First-principles data

gas-phase reaction BiMe2(NEt2) → BiMe2 + NEt2 | a collision-limit estimate on ωB97M-V//PBE0-D3(BJ) (remark: not checked against measurements) | log10(k∞,max/s⁻¹) at 200 °C: 0.9 | log10(k∞,max/s⁻¹) at 300 °C: 4.1 | log10(k∞,max/s⁻¹) at 400 °C: 6.4
O interstitial in amorphous In-Ga-O (In:Ga = 1:5), defect charge -1, three O–Ga bonds of 2.06, 2.06 and 2.20 Å | r2SCAN (remark: a learned potential made the glass) | atoms-in-molecules (AIM) charge on that oxygen atom: -0.90 e
bare Mo(110), reaction Ru(EtCp)2 → C14H17Ru* + H* (by C-H scission; Ru(EtCp)2 = bis(ethylcyclopentadienyl)ruthenium) at a full inhibitor layer of butanethiol (bound by BuSH → C4H9S* + ½ H2; 5.9 per nm²), less one molecule per cell,, 1.54 nm² cell | r²SCAN+rVV10 (remark: an unconfirmed saddle; the inhibitors move aside, over an unknown barrier) | Bader charge of the reacting C atom at the transition state: -0.22 e | Bader charge of the reacting H atom at the transition state: -0.21 e
amorphous InGaZnO$_4$ generated with a cooling rate of 270 K/ps, In atom (bonded to 5 O; to 6 O without the defect; 3.96 Å from the defect) at an O vacancy holding one H (charge -1; as H on metal; the missing O was bonded to 2 In and 1 Ga; nearest metals Zn at 1.7 Å, In at 2.0 Å, In at 2.5 Å, Zn at 3.0 Å and Ga at 3.5 Å) | LAK on r²SCAN geometries (remark: such values missed their lab check, which had only other elements; a learned potential made the glass; it may ionize in a larger cell; metals trap two of the electrons, and in HSE06 such forms are almost never as stable as charge +1) | ¹¹⁵In C_Q: -111 MHz
clean Cu(111) surface, reaction C5H7O2* + NH3 → Hacac + NH2* at a full inhibitor layer of acetylacetone (enol) (bound by Hacac → C5H7O2* + ½ H2; 2.7 per nm²), 1.48 nm² periodic slab model | optB88-vdW//r²SCAN+rVV10 (remark: r2SCAN+rVV10 missed its lab check on layers' densities and losses; includes a rearrangement of the surface; other bonds change too) | activation energy from the adsorbed state: 0.90 eV
gaseous PGMEA, name: 1-methoxy-2-propyl acetate | r²SCAN-D4//ωB97X-D3(BJ) (remark: not checked against measurements; not a one-electron transition, so may not be a spectrum's first strong band; the ion is at best metastable) | vertical electron detachment energy of the weakly bound anionic fragment complex: 3.25 eV
Heusler GaTiNi$_2$ (#225), DFT-r2SCAN optimised crystal structure | r2SCAN (remark: the lattice has imaginary phonons at 295 K in one or more functionals) | average Fermi velocity: 3.18 ×10⁵ m/s
VSi$_2$ (vanadium disilicide) (#180), vanadium-on-Si antisite defect | RPBE + dilute-defect thermodynamics (remark: not checked against measurements) | effective energy of formation of the defect at low temperature, stoichiometric crystal: 1.95 eV
coherently strained Al$_{0.25}$Ga$_{0.75}$N on GaN(0001), Ga atom (bonded to 1 H at 1.83 Å and 4 N at 1.99 to 2.02 Å; bonded to the added H; 1.6 Å into the Al0.25Ga0.75N from the interface at the Ga face (0001) of GaN) at interstitial H (charge -1; 2.3 Å into the Al0.25Ga0.75N from the interface at the Ga face (0001) of GaN) in a stack | r²SCAN ΔSCF on HSE06 geometries (remark: atoms' shifts narrowly missed their lab check; one small model of the interface; the alloy is an ordered stand-in) | ΔE$_B$(Ga 2p) relative to the same atom in the defect-free system: -0.72 eV
amorphous SiO2 with 4.1 OH per nm², tricarbonyl(1,3-cyclohexadiene)ruthenium adsorbed on a full inhibitor layer of bis(dimethylamino)dimethylsilane (bound by SiMe2(NMe2)2 + H* → SiC4H12N* + C2H7N; 2.1 per nm²), 1.45 nm² cell, gas at 10 Pa | transition-state theory on optB88-vdW//r²SCAN+rVV10 (remark: not checked against measurements; one patch of a glass that a learned potential made; the slab has a lower form; with estimated vibrations) | log10 θ$_{eq}$ of the intact molecule at 250 °C, neglecting reactions: -5.5
gas-phase dissociative ionization e⁻ + Ru(EtCp)Et(CO) → Ru(EtCp)Et + CO⁺ + 2 e⁻ | ωB97M-V//ωB97X-D3(BJ) (remark: not checked against measurements) | 0 K thermochemical limit for the reaction: 16.25 eV
bare W(110), reaction Mo(NMe2)4 → Mo(NMe2)3* + NMe2* (Mo(NMe2)4 = tetrakis(dimethylamido)molybdenum) at a full inhibitor layer of acetic acid (bound by AcOH → C2H3O2* + ½ H2; 7.4 per nm²), 1.48 nm² cell | rev-vdW-DF2//r²SCAN+rVV10 (remark: not checked against measurements; from a constrained structure, not a true saddle; the inhibitors move aside, over an unknown barrier) | ΔE‡ relative to the separated reactants: 7.65 eV | activation energy from the adsorbed state: 8.13 eV | ΔE$_{TS}$ = E$_{TS}$(with inhibitor) − E$_{TS}$(without inhibitor), best site on each surface: 11.89 eV